Relaxed structures from a DFT study of a C vacancy near the interface of SiO2 on the polar faces of 4H-SiC (model 3)

They can include metastable forms and reference structures, such as a clean host or a free molecule. Learned potentials proposed many of the starting structures, and made any amorphous part.

A periodic cell (C90H8O62Si119, charge -2), relaxed in r2SCAN:
279
Lattice="11.0972 0 0 -0.4268 11.089 0 -0.2774 0.1456 26.3739" pbc="T T T"
C 8.021 0.853 0.597
C 4.1 4.515 0.6
C 3.224 7.51 0.574
C 5.444 9.649 0.594
C 0.007 0.085 0.745
C 5.02 1.535 0.69
C 10.11 3.059 0.723
C 7.116 3.796 0.653
C 1.116 5.257 0.745
C 1.941 2.21 0.752
C 9.246 6.029 0.813
C 6.278 6.736 0.76
C 0.271 8.218 0.806
C 2.383 10.432 0.823
C 8.42 9.064 0.891
Si 3.712 2.755 1.233
Si 9.744 1.304 1.266
Si 6.739 2.044 1.31
Si 0.708 3.526 1.337
Si 8.822 4.286 1.322
Si 5.836 5.001 1.304
Si 2.834 5.759 1.262
Si 4.974 7.965 1.29
Si 4.167 10.883 1.276
Si -0.148 6.496 1.38
Si 7.97 7.273 1.387
Si 1.982 8.688 1.375
Si 10.161 9.497 1.437
Si 7.026 10.32 1.415
Si 1.607 0.564 1.62
C 9.777 1.347 3.189
C 6.783 1.981 3.167
C 3.739 2.747 3.155
C 0.756 3.524 3.227
C 8.845 4.281 3.215
C 5.853 4.961 3.192
C 2.857 5.719 3.172
C 4.934 7.887 3.183
C 4.206 10.834 3.157
C -0.133 6.491 3.261
C 7.954 7.296 3.26
C 1.993 8.669 3.259
C 10.105 9.481 3.307
C 1.635 0.55 3.409
Si 6.304 10.968 3.606
Si 8.442 2.524 3.807
Si 5.484 3.185 3.792
Si 2.469 3.99 3.814
Si 7.555 5.516 3.834
Si 4.562 6.19 3.815
Si 3.725 9.165 3.827
Si 3.418 1.002 3.852
Si 0.333 1.812 3.892
Si 10.557 4.756 3.852
Si 1.588 6.949 3.862
Si 9.676 7.745 3.887
Si 6.593 8.535 3.902
Si 0.728 9.905 3.939
Si 8.775 10.768 3.924
C 6.364 0.232 5.707
C 8.461 2.502 5.725
C 5.467 3.224 5.706
C 2.478 3.985 5.728
C 7.585 5.463 5.737
C 4.59 6.192 5.725
C 3.75 9.148 5.742
C 3.364 1.021 5.755
C 0.343 1.784 5.784
C 10.58 4.736 5.755
C 1.614 6.94 5.764
C 9.716 7.698 5.785
C 6.717 8.386 5.809
C 0.773 9.893 5.819
C 8.909 10.651 5.832
Si 6.749 1.956 6.293
Si 3.767 2.748 6.342
Si 8.87 4.226 6.343
Si 5.875 4.956 6.329
Si 4.237 10.87 6.327
Si 1.64 0.544 6.382
Si 9.736 1.279 6.388
Si 0.772 3.506 6.372
Si 2.895 5.706 6.362
Si -0.095 6.463 6.38
Si 8.004 7.183 6.377
Si 5.018 7.912 6.374
Si 2.057 8.662 6.393
Si 10.16 9.418 6.421
Si 7.177 10.128 6.38
C 6.742 1.996 8.219
C 3.752 2.754 8.242
C 8.886 4.234 8.241
C 5.876 4.966 8.233
C 1.625 0.541 8.294
C 9.736 1.276 8.277
C 0.776 3.502 8.276
C 2.894 5.708 8.268
C -0.078 6.462 8.285
C 8.03 7.182 8.273
C 5.014 7.912 8.277
C 2.048 8.66 8.299
C 10.165 9.403 8.324
C 7.18 10.116 8.288
C 4.185 10.87 8.25
Si 5.026 1.513 8.848
Si 7.168 3.728 8.82
Si 8.024 0.765 8.858
Si 2.059 2.268 8.904
Si 10.161 2.993 8.874
Si 4.167 4.471 8.874
Si 1.193 5.226 8.906
Si 9.312 5.962 8.882
Si 6.319 6.694 8.865
Si 3.317 7.423 8.919
Si 0.346 8.182 8.944
Si 8.46 8.898 8.927
Si 5.462 9.641 8.88
Si 2.482 10.388 8.899
Si -0.517 11.135 8.925
C 8.017 0.757 10.744
C 7.174 3.74 10.7
C 5.009 1.519 10.752
C 2.058 2.275 10.828
C 10.163 2.983 10.764
C 4.158 4.475 10.782
C 1.188 5.228 10.818
C 9.331 5.967 10.778
C 6.329 6.699 10.755
C 3.309 7.418 10.841
C 5.455 9.635 10.779
C 2.468 10.392 10.811
C -0.526 11.141 10.85
C 0.351 8.195 10.877
C 8.47 8.889 10.853
Si 6.734 2.007 11.279
Si 8.891 4.232 11.311
Si 5.887 4.97 11.305
Si 1.621 0.545 11.434
Si 9.68 1.28 11.424
Si 0.753 3.503 11.41
Si 8.036 7.144 11.439
Si 5.035 7.906 11.39
Si 7.167 10.125 11.388
Si 4.184 10.878 11.384
Si 3.775 2.764 11.455
Si 2.884 5.688 11.47
Si -0.074 6.465 11.464
Si 2.062 8.685 11.49
Si 10.163 9.424 11.516
C 6.726 1.989 13.097
C 8.916 4.244 13.141
C 5.867 4.977 13.13
C 1.619 0.58 13.328
C 0.722 3.509 13.299
C 5.04 7.874 13.274
C 7.151 10.102 13.273
C 4.201 10.875 13.279
C 9.625 1.291 13.361
C 2.877 5.668 13.444
C -0.051 6.477 13.393
C 8.038 7.1 13.377
C 2.093 8.714 13.438
C 3.804 2.773 13.452
C 10.166 9.452 13.493
Si 6.333 0.326 13.773
Si 0.252 1.786 13.843
Si 3.373 1.017 13.916
Si 8.294 2.644 13.863
Si 5.658 3.291 13.892
Si 10.525 4.749 13.887
Si 7.547 5.256 13.888
Si 4.644 6.132 13.864
Si 6.752 8.345 13.85
Si 2.402 3.907 14.042
Si 1.661 6.987 14.035
Si 9.727 7.674 14.023
Si 3.866 9.154 13.964
Si 8.789 10.654 14.005
Si 0.818 9.985 14.07
C 7.173 3.718 15.118
O 6.446 0.547 15.395
O 3.435 0.844 15.546
O 0.107 1.856 15.461
O 10.227 4.817 15.526
O 4.86 5.939 15.484
H 9.716 7.638 15.508
O 6.713 8.25 15.482
O 4.231 9.14 15.606
O 8.465 10.679 15.647
O 2.063 3.634 15.687
O 1.774 7.184 15.68
O 1.025 10.237 15.724
H 7.178 3.711 16.203
Si 1.026 2.641 16.524
Si 5.555 8.745 16.498
Si 7.112 11.102 16.457
Si 2.411 0.164 16.593
Si 10.523 4.87 17.109
Si 4.716 6.048 17.077
Si 1.868 6.748 17.231
O 1.718 1.441 17.346
O 6.305 9.949 17.29
O 7.904 1.202 17.472
O 0.013 3.416 17.523
O 0.6 5.856 17.522
O 3.183 5.87 17.504
O 5.214 7.534 17.517
O 5.516 4.864 17.808
O 2.74 10.529 17.812
O 9.329 5.479 18.026
O 1.828 7.857 18.409
Si 7.597 1.667 18.968
O 7.034 3.18 19.017
Si 5.723 4.105 19.218
Si 9.627 6.262 19.446
O 10.507 7.645 19.412
Si 2.585 10.531 19.423
O 4.463 3.176 19.633
O 6.519 0.681 19.688
Si 0.91 8.217 19.71
O 8.993 1.618 19.785
O 1.156 9.831 19.823
O 3.835 9.618 19.919
O 8.173 6.674 19.997
O 3.059 0.94 20.056
O 5.981 5.221 20.355
O 10.419 5.171 20.362
O 5.887 7.876 20.5
Si 3.834 2.182 20.765
Si 6.777 6.56 20.797
Si 4.777 8.928 21.042
O 1.354 7.619 21.154
Si 6.269 0.602 21.306
Si 9.047 1.698 21.398
O 5.011 1.54 21.673
O 2.901 3.05 21.746
O 5.578 10.158 21.747
O 9.405 3.199 21.837
Si 10.347 4.508 21.838
O 10.11 0.645 21.986
O 7.588 1.255 21.969
O 3.809 8.105 22.021
O 2.773 5.692 22.077
Si 2.455 7.27 22.299
O 7.119 6.409 22.368
O 0.683 4.139 22.454
Si 2.287 4.253 22.638
O 9.646 5.605 22.77
O 8.72 9.652 23.288
Si 8.258 6.029 23.451
Si 9.477 11.076 23.452
O 1.975 7.609 23.835
O -0.152 11.057 24.111
O 2.707 4.188 24.206
O 8.645 7.315 24.326
O 8.991 0.896 24.403
O 7.788 4.908 24.473
O 6.4 8.623 24.455
Si 8.005 8.773 24.456
O 7.066 2.455 24.599
O 5.278 4.214 24.583
O 3.916 9.123 24.607
O 5.943 11.113 24.613
O 4.021 6.432 24.739
Si 3.124 7.765 25.049
Si 3.905 4.853 25.121
Si 7.555 1.031 25.157
Si 6.744 3.901 25.188
Si 5.34 9.689 25.151
Si 0.794 0.407 25.576
O 1.352 1.977 25.701
O 8.41 9.496 25.832
O 1.703 10.542 25.767
H 4.754 1.662 25.965
H 9.868 3.235 25.999
H 0.777 5.402 26.02
H 6.047 6.878 26.04
H 8.997 6.205 26.099
H -0.02 8.378 26.082

A periodic cell (C90H8O62Si119, charge -1, net moment 1 μB), relaxed in r2SCAN:
279
Lattice="11.0972 0 0 -0.4268 11.089 0 -0.2774 0.1456 26.3739" pbc="T T T"
C 5.527 9.612 0.485
C 8.041 0.812 0.565
C 4.129 4.476 0.594
C 3.268 7.466 0.564
Si 7.365 10.053 0.604
C 0.019 0.007 0.722
C 5.041 1.5 0.675
C 1.958 2.151 0.74
C 10.135 2.999 0.727
C 7.142 3.733 0.677
C 1.154 5.199 0.747
C 9.279 5.958 0.849
C 6.334 6.676 0.774
C 0.323 8.145 0.798
C 2.425 10.38 0.812
Si 9.764 1.237 1.228
Si 3.727 2.717 1.21
Si 5.04 7.927 1.22
C 8.471 8.879 1.185
Si 4.234 10.842 1.219
Si 6.762 1.97 1.278
Si 0.732 3.471 1.329
Si 8.849 4.222 1.329
Si 5.865 4.949 1.302
Si 2.87 5.717 1.253
Si -0.113 6.433 1.379
Si 2.021 8.632 1.358
Si 10.164 9.388 1.401
Si 8.016 7.199 1.465
Si 1.624 0.499 1.595
C 3.748 2.71 3.146
C 5.001 7.884 3.145
C 9.769 1.259 3.169
C 6.778 1.9 3.178
C 0.769 3.467 3.226
C 8.861 4.201 3.23
C 5.877 4.91 3.198
C 2.894 5.688 3.17
C 4.23 10.813 3.151
C -0.096 6.428 3.266
C 7.988 7.162 3.341
C 2.045 8.627 3.251
C 10.201 9.399 3.31
C 1.648 0.498 3.392
Si 6.432 0.089 3.833
Si 3.395 0.988 3.848
Si 8.465 2.457 3.82
Si 5.471 3.164 3.8
Si 2.482 3.957 3.812
Si 4.6 6.162 3.806
Si 3.756 9.114 3.824
Si 0.345 1.755 3.885
Si 10.577 4.699 3.859
Si 7.576 5.425 3.883
Si 1.618 6.905 3.863
Si 9.718 7.672 3.897
Si 6.668 8.443 3.856
Si 0.783 9.85 3.948
Si 8.904 10.656 3.876
C 6.345 0.226 5.736
C 8.466 2.462 5.731
C 5.471 3.197 5.711
C 2.489 3.956 5.726
C 4.611 6.173 5.719
C 3.763 9.124 5.737
C 3.365 0.994 5.75
C 0.349 1.746 5.776
C 10.592 4.697 5.761
C 7.593 5.412 5.772
C 1.632 6.909 5.764
C 9.741 7.657 5.792
C 6.735 8.386 5.764
C 0.794 9.862 5.826
C 8.904 10.609 5.786
Si 6.756 1.965 6.332
Si 5.883 4.93 6.349
Si 1.642 0.511 6.393
Si 9.744 1.243 6.384
Si 3.769 2.723 6.353
Si 0.782 3.472 6.377
Si 8.886 4.191 6.364
Si 2.911 5.679 6.365
Si -0.075 6.425 6.39
Si 8.025 7.153 6.369
Si 5.033 7.892 6.368
Si 2.068 8.628 6.403
Si 10.175 9.376 6.417
Si 7.192 10.099 6.386
Si 4.205 10.84 6.362
C 6.746 1.975 8.229
C 3.757 2.731 8.246
C 5.879 4.942 8.243
C 1.632 0.518 8.297
C 9.743 1.245 8.268
C 0.785 3.475 8.276
C 8.896 4.205 8.251
C 2.905 5.685 8.267
C -0.068 6.436 8.288
C 8.034 7.163 8.263
C 5.029 7.893 8.266
C 2.06 8.635 8.302
C 10.171 9.381 8.315
C 7.185 10.1 8.276
C 4.189 10.85 8.257
Si 7.176 3.712 8.836
Si 8.034 0.745 8.867
Si 5.028 1.496 8.864
Si 2.064 2.246 8.916
Si 10.171 2.967 8.882
Si 4.172 4.449 8.887
Si 1.203 5.201 8.913
Si 9.32 5.941 8.887
Si 6.328 6.672 8.871
Si 3.328 7.399 8.924
Si 0.353 8.158 8.949
Si 8.468 8.875 8.929
Si 5.469 9.618 8.886
Si 2.483 10.365 8.912
Si -0.509 11.11 8.932
C 8.023 0.741 10.744
C 7.179 3.724 10.707
C 5.014 1.504 10.755
C 2.063 2.259 10.832
C 10.168 2.963 10.766
C 4.162 4.458 10.787
C 1.194 5.211 10.82
C 9.335 5.952 10.778
C 6.334 6.684 10.756
C 3.317 7.402 10.84
C 8.474 8.874 10.849
C 5.461 9.62 10.776
C 2.474 10.377 10.814
C -0.521 11.123 10.849
C 0.356 8.179 10.876
Si 6.74 1.992 11.287
Si 8.898 4.216 11.32
Si 5.89 4.955 11.315
Si 1.625 0.531 11.443
Si 9.687 1.264 11.433
Si 0.758 3.488 11.42
Si 8.04 7.129 11.447
Si 5.041 7.891 11.397
Si 7.173 10.11 11.396
Si 4.19 10.864 11.392
Si 3.778 2.75 11.468
Si 2.889 5.673 11.48
Si -0.07 6.448 11.47
Si 2.068 8.669 11.495
Si 10.168 9.408 11.523
C 6.731 1.98 13.1
C 8.92 4.234 13.147
C 5.868 4.969 13.137
C 1.621 0.571 13.331
C 0.724 3.501 13.305
C 5.044 7.867 13.275
C 7.156 10.093 13.275
C 4.206 10.868 13.279
C 9.63 1.28 13.362
C 2.88 5.66 13.447
C -0.049 6.467 13.395
C 8.04 7.091 13.382
C 2.097 8.706 13.434
C 3.807 2.764 13.454
C 10.17 9.441 13.493
Si 6.338 0.319 13.781
Si 3.376 1.008 13.921
Si 0.255 1.779 13.852
Si 8.297 2.634 13.871
Si 5.661 3.281 13.899
Si 10.526 4.742 13.906
Si 7.549 5.246 13.895
Si 4.646 6.128 13.873
Si 6.755 8.337 13.859
Si 1.662 6.981 14.039
Si 9.73 7.664 14.029
Si 3.869 9.149 13.967
Si 8.793 10.646 14.012
Si 2.404 3.9 14.05
Si 0.822 9.976 14.075
C 7.174 3.709 15.123
O 6.46 0.553 15.398
O 3.436 0.838 15.546
O 0.102 1.862 15.467
O 10.217 4.817 15.542
O 4.859 5.953 15.49
H 9.719 7.631 15.513
O 6.714 8.254 15.489
O 4.237 9.152 15.602
O 2.066 3.631 15.689
O 1.764 7.195 15.676
O 1.026 10.233 15.723
O 8.472 10.68 15.65
H 7.176 3.704 16.208
Si 1.025 2.644 16.532
Si 5.559 8.764 16.505
Si 7.126 11.117 16.468
Si 2.41 0.162 16.597
Si 10.518 4.876 17.132
Si 4.701 6.079 17.083
Si 1.852 6.772 17.234
O 1.715 1.44 17.344
O 6.313 9.965 17.294
O 7.929 1.223 17.472
O 0.022 3.425 17.533
O 0.588 5.876 17.521
O 3.168 5.895 17.5
O 5.199 7.563 17.523
O 5.501 4.909 17.823
O 2.738 10.533 17.815
O 9.336 5.468 18.075
O 1.809 7.885 18.403
Si 7.599 1.724 18.956
O 6.982 3.212 18.984
Si 5.692 4.147 19.23
O 10.487 7.684 19.398
Si 2.573 10.55 19.427
Si 9.601 6.308 19.471
O 4.413 3.24 19.64
O 6.541 0.713 19.671
Si 0.891 8.246 19.705
O 8.987 1.776 19.782
O 1.14 9.857 19.825
O 3.811 9.625 19.92
O 8.136 6.737 19.975
O 3.062 0.961 20.052
O 5.978 5.245 20.38
O 10.366 5.284 20.475
O 5.86 7.905 20.526
Si 3.811 2.219 20.762
Si 6.763 6.596 20.808
O 1.337 7.633 21.145
Si 4.752 8.961 21.055
Si 6.272 0.654 21.283
Si 9.046 1.827 21.396
O 5.024 1.611 21.646
O 5.543 10.217 21.728
O 2.842 3.048 21.751
O 10.195 0.813 21.908
O 7.607 1.28 21.946
O 9.326 3.328 21.906
Si 10.295 4.622 21.952
O 2.774 5.693 22.047
O 3.778 8.14 22.039
Si 2.44 7.267 22.28
O 7.138 6.463 22.376
O 0.645 4.211 22.518
Si 2.261 4.272 22.637
O 9.644 5.721 22.941
O 8.721 9.772 23.064
Si 9.521 11.176 23.332
Si 8.22 6.181 23.541
O 1.956 7.532 23.835
O 6.201 8.762 24.09
O -0.148 11.023 24.076
O 9.054 1.065 24.241
O 2.719 4.206 24.2
Si 7.801 9.016 24.181
O 8.473 7.56 24.369
O 6.141 0.21 24.546
O 7.173 2.486 24.609
O 5.296 4.165 24.598
O 7.726 5.064 24.572
O 3.769 9.16 24.601
O 4.067 6.429 24.738
Si 7.6 0.969 25.032
Si 3.11 7.727 25.029
Si 5.213 9.784 24.963
Si 3.933 4.84 25.104
Si 6.779 3.901 25.193
O 7.764 10.168 25.341
Si 0.798 0.367 25.544
O 1.35 1.94 25.69
O 1.72 10.52 25.765
H 4.791 1.64 25.951
H 9.882 3.183 26.002
H 0.811 5.345 26.022
H 8.989 6.176 26.136
H 6.169 6.825 26.056
H 0.027 8.288 26.073

A periodic cell (C90H8O62Si119, charge -1, net moment 1 μB), relaxed in r2SCAN:
279
Lattice="11.0972 0 0 -0.4268 11.089 0 -0.2774 0.1456 26.3739" pbc="T T T"
C 0.094 0.166 0.602
C 8.091 0.859 0.607
C 4.151 4.541 0.624
C 3.331 7.522 0.581
Si 10.147 9.51 0.612
C 5.061 1.554 0.7
C 2 2.249 0.742
C 10.143 3.094 0.734
C 7.145 3.82 0.679
C 0.371 8.192 0.67
C 5.616 9.676 0.724
C 1.159 5.281 0.757
C 2.456 10.451 0.78
C 9.268 6.085 0.857
C 6.397 6.809 0.851
Si 9.798 1.319 1.243
Si 6.772 2.066 1.303
Si 3.751 2.781 1.251
Si 0.743 3.548 1.338
Si 8.845 4.315 1.34
Si 5.885 5.042 1.337
Si 2.881 5.777 1.27
Si 5.056 7.991 1.349
Si 2.038 8.693 1.313
Si 4.238 10.901 1.278
Si -0.113 6.522 1.375
Si 1.643 0.568 1.555
Si 8.072 7.324 1.607
Si 7.168 10.403 1.619
C 8.784 9.202 1.785
C 9.723 1.268 3.179
C 6.737 2.026 3.187
C 3.705 2.734 3.168
C 0.732 3.5 3.228
C 8.839 4.233 3.231
C 5.823 4.948 3.22
C 2.854 5.72 3.182
C 4.953 7.911 3.232
C 1.963 8.664 3.205
C 9.739 9.345 3.217
C 4.186 10.85 3.173
C 1.572 0.515 3.349
C -0.146 6.48 3.265
C 7.927 7.109 3.417
Si 6.503 0.146 3.645
Si 8.433 2.499 3.819
Si 5.426 3.208 3.818
Si 2.441 3.984 3.824
Si 4.552 6.194 3.846
Si 3.696 9.158 3.84
Si 0.598 9.856 3.792
Si 3.344 0.996 3.855
Si 0.288 1.778 3.88
Si 10.542 4.735 3.862
Si 7.522 5.405 3.909
Si 1.57 6.938 3.856
Si 9.611 7.636 3.965
Si 6.672 8.438 3.966
Si 8.704 10.691 3.968
C 6.31 0.226 5.675
C 3.298 1 5.746
C 8.424 2.478 5.731
C 5.416 3.205 5.722
C 2.437 3.969 5.733
C 4.555 6.174 5.747
C 3.695 9.136 5.743
C 0.675 9.857 5.724
C 0.294 1.761 5.769
C 10.544 4.714 5.764
C 7.539 5.407 5.794
C 1.576 6.921 5.757
C 9.677 7.653 5.833
C 8.841 10.629 5.837
C 6.674 8.363 5.853
Si 6.707 1.956 6.311
Si 4.168 10.854 6.332
Si 1.57 0.507 6.354
Si 9.691 1.261 6.4
Si 3.713 2.728 6.354
Si 0.732 3.483 6.378
Si 8.839 4.197 6.376
Si 5.827 4.93 6.37
Si 2.854 5.689 6.374
Si -0.125 6.432 6.407
Si 7.959 7.14 6.416
Si 4.966 7.892 6.396
Si 1.988 8.646 6.367
Si 10.1 9.382 6.425
Si 7.118 10.105 6.395
C 6.697 1.976 8.22
C 3.702 2.732 8.246
C 4.14 10.856 8.242
C 1.571 0.509 8.271
C 9.692 1.254 8.279
C 0.732 3.477 8.278
C 8.848 4.208 8.261
C 5.825 4.943 8.258
C 2.846 5.689 8.273
C -0.118 6.436 8.3
C 7.982 7.157 8.296
C 4.962 7.896 8.287
C 1.991 8.647 8.278
C 10.114 9.383 8.32
C 7.126 10.105 8.289
Si 7.126 3.71 8.838
Si 7.98 0.748 8.87
Si 4.979 1.497 8.856
Si 2.009 2.24 8.904
Si 10.121 2.97 8.892
Si 4.116 4.45 8.89
Si 1.151 5.201 8.922
Si 9.271 5.939 8.904
Si 6.268 6.674 8.886
Si 3.262 7.408 8.922
Si 8.41 8.878 8.936
Si 5.41 9.623 8.889
Si 2.429 10.368 8.893
Si 10.533 11.111 8.931
Si 0.297 8.163 8.951
C 7.974 0.74 10.747
C 7.132 3.721 10.71
C 4.965 1.502 10.751
C 2.011 2.252 10.825
C 10.12 2.962 10.774
C 4.111 4.457 10.789
C 1.145 5.207 10.827
C 9.289 5.948 10.793
C 6.281 6.682 10.767
C 3.258 7.403 10.841
C 5.408 9.619 10.779
C 2.421 10.374 10.802
C 0.304 8.178 10.879
C 8.424 8.872 10.854
C 10.526 11.121 10.85
Si 6.69 1.989 11.287
Si 8.85 4.213 11.328
Si 5.841 4.95 11.315
Si 1.575 0.526 11.44
Si 9.637 1.261 11.436
Si 0.711 3.482 11.422
Si 4.986 7.889 11.398
Si 7.122 10.107 11.392
Si 4.135 10.86 11.385
Si 3.728 2.745 11.461
Si 2.839 5.672 11.482
Si -0.116 6.447 11.479
Si 7.99 7.126 11.451
Si 2.015 8.669 11.496
Si 10.118 9.407 11.526
C 6.683 1.971 13.101
C 5.825 4.958 13.135
C 8.877 4.228 13.156
C 1.574 0.564 13.331
C 0.681 3.494 13.307
C 4.994 7.859 13.276
C 7.107 10.085 13.269
C 4.151 10.858 13.27
C 9.583 1.274 13.367
C 3.76 2.757 13.447
C 2.837 5.653 13.449
C -0.09 6.464 13.405
C 7.995 7.084 13.385
C 2.049 8.7 13.439
C 10.124 9.437 13.5
Si 6.282 0.304 13.763
Si 3.329 1.004 13.915
Si 0.209 1.772 13.856
Si 8.25 2.625 13.873
Si 5.613 3.272 13.897
Si 10.486 4.737 13.906
Si 7.503 5.238 13.898
Si 4.605 6.116 13.871
Si 6.707 8.331 13.855
Si 2.362 3.892 14.048
Si 1.626 6.975 14.05
Si 9.684 7.659 14.034
Si 3.821 9.14 13.968
Si 8.743 10.638 14.008
Si 0.779 9.972 14.083
C 7.126 3.698 15.123
O 6.374 0.508 15.381
O 3.397 0.846 15.541
O 0.062 1.853 15.473
O 10.198 4.816 15.545
O 4.835 5.925 15.485
H 9.671 7.627 15.519
O 6.668 8.246 15.484
O 4.186 9.131 15.606
O 8.409 10.666 15.644
O 2.029 3.62 15.688
O 1.771 7.181 15.69
O 1.004 10.226 15.733
H 7.132 3.688 16.208
Si 7.05 11.09 16.443
Si 0.992 2.634 16.534
Si 5.509 8.739 16.504
Si 2.389 0.161 16.6
Si 10.514 4.885 17.127
Si 4.699 6.031 17.08
Si 1.873 6.749 17.247
O 6.259 9.942 17.296
O 7.812 1.235 17.407
O 1.681 1.43 17.351
O -0.002 3.428 17.538
O 3.169 5.836 17.506
O 0.589 5.878 17.529
O 5.173 7.526 17.518
O 5.527 4.863 17.805
O 2.756 10.557 17.812
O 9.339 5.507 18.061
O 1.872 7.856 18.429
Si 7.572 1.666 18.921
O 7.068 3.198 19.032
Si 5.762 4.133 19.225
O 10.554 7.711 19.414
Si 2.62 10.577 19.426
Si 9.677 6.329 19.453
O 6.488 0.706 19.665
O 8.998 1.519 19.667
O 4.502 3.221 19.673
Si 0.961 8.257 19.726
O 1.197 9.87 19.825
O 3.867 9.66 19.922
O 8.231 6.743 20.015
O 3.105 0.982 20.067
O 6.039 5.271 20.334
O 10.503 5.29 20.393
O 5.932 7.933 20.437
Si 3.881 2.215 20.794
Si 6.815 6.623 20.768
Si 4.831 8.969 21.018
O 1.414 7.689 21.188
Si 6.308 0.627 21.291
Si 9.103 1.677 21.266
O 9.469 3.189 21.606
O 5.063 1.57 21.698
O 5.629 10.185 21.749
O 2.945 3.072 21.787
Si 10.376 4.494 21.792
O 10.218 0.718 21.896
O 7.662 1.257 21.909
O 3.9 8.118 22.013
O 2.801 5.721 22.08
Si 2.537 7.307 22.302
O 7.116 6.499 22.353
O 0.703 4.157 22.452
Si 2.306 4.285 22.644
O 9.55 5.403 22.806
O 8.892 9.68 23.043
Si 9.599 11.118 23.342
Si 8.237 6.054 23.425
O 2.156 7.649 23.872
O -0.021 11.216 24.002
O 2.704 4.257 24.223
O 8.85 7.328 24.173
Si 8.375 8.835 24.334
O 9.048 0.81 24.355
O 7.329 2.56 24.619
O 5.248 4.009 24.638
O 7.601 5.134 24.558
O 6.803 8.811 24.691
O 4.216 9.06 24.684
O 5.973 11.212 24.676
O 4.196 6.388 24.763
Si 7.656 1.076 25.145
Si 3.946 4.818 25.133
Si 3.326 7.743 25.062
Si 6.76 3.93 25.212
Si 5.574 9.737 25.263
Si 0.927 0.551 25.467
O 9.197 9.492 25.516
O 1.473 2.106 25.662
O 1.807 10.644 25.716
H 4.776 1.679 25.976
H 9.89 3.262 26.009
H 0.813 5.42 26.032
H 0.251 8.122 25.975
H 8.926 6.307 26.145
H 6.22 6.963 26.135
